DFT results

crystal	symmetry	method	density [g/cm³]	energy above competing phases [meV/atom]	cohesive energy [eV/atom]
Mg2CdZnS4	I-42m, no. 121	DFT-r2SCAN	3.29	20	3.48